According to DFT (r2SCAN), SnGe2CSi8 (P1) has an energy of mixing from SnGeSi4 and GeCSi4 in the P-1 structure of 107.5 meV/atom.